First-principles data

LDA run on TaSbO4F2 (space group I-42m) finished: m_e* = 0.43 mₑ
SCAN run on Al3 N1 P3 Y1 (space group Cm, #8) finished: m_e* = 0.48 mₑ
PBE run on cubic cesium lead bromide (space group Pm-3m, #221) finished: m_e* = 0.23 mₑ
PBE run on Ga7AsP3Sb3 (space group R3) finished: m_e* = 0.03 mₑ
PBE+D3(BJ) run on Br1 Cl1 Hf2 N2 (space group R3m, #160) finished: m_e* = 0.98 mₑ
PBE+D3(BJ) run on Hf3 S1 Se7 Zr1 (space group Cm, #8), sheet, 1 monolayer finished: m_e* = 0.31 mₑ
r2SCAN run on Cs2SnCl6 (space group I4/mmm) finished: m_e* = 0.61 mₑ
rev-vdW-DF2 run on Ge4 S1 Se1 Te2 (space group Pm, #6) finished: m_e* = 0.22 mₑ
PBE run on Br1 Cs3 I2 (space group Cmmm, #65) finished: m_e* = 0.30 mₑ
PBE+D3(BJ) run on S1 Se3 W2 (space group Cm, #8), sheet, 2L (remark: doubtful) finished: m_e* = 0.52 mₑ
LDA run on B1 Ga1 In1 N3 (space group P6_3/m, #176) finished: m_e* = 0.38 mₑ
PBE run on In2AlGaZn2O8 (space group R3m) finished: m_e* = 0.22 mₑ
LAK run on Ca1 Mg4 O24 Pb1 S6 (space group P-3, #147) finished: m_e* = 3.41 mₑ
PBE+D3(BJ) run on Bi1 S3 Sb3 Te3 (space group Cm, #8), sheet, 1 monolayer finished: m_e* = 0.13 mₑ
LDA run on Al2 Mg1 O8 Sc2 Zn1 (space group Imm2, #44) finished: m_e* = 0.47 mₑ
vdW-DF2 run on Li3AgH4F8 (space group R-3m) finished: m_e* = 0.68 mₑ